Crystal, Space group, System, Method, Remark, Defect formation energy at the valence band maximum (q = +3) [eV], Defect formation energy at the valence band maximum (q = +2) [eV], Defect formation energy at the valence band maximum (q = +1) [eV], Defect formation energy at the valence band maximum (q = 0) [eV], Defect formation energy at the valence band maximum (q = -1) [eV], Defect formation energy at the valence band maximum (q = -2) [eV]
MgSe8Zn7, F-43m, "carbon in an interstitial position, an ordered alloy, in the growth that favours it most, with chemical potentials relative to the elements of 0 eV for C", r²SCAN with HSE06 band edges, a lower state may be missing; not checked against measurements, 3.98, 3.95, 4.38, 5.39, 7.38, 9.95